GaZn$_{4}$Ni$_{5}$ (space group P4/m) was studied in DFT (LDA), where its calculated band gap equals 0.0 eV.
Nb$_{5}$TaN$_{6}$ (space group Pmm2) (+2% uniaxial strain along [100], other dimensions held) was studied in DFT (PBE), where its calculated band gap equals 0.0 eV.
Within PBE+D3(BJ), MgSiPAs (space group R3m) (+1.5% biaxial strain in the (0001) plane) is found to have a calculated band gap of 0.0 eV.
ordered Si$_{0.5}$Sn$_{0.5}$ (space group Imm2) (+2.4% biaxial strain in the (001) plane) was studied in HSEsol, where its calculated band gap equals 0.2 eV.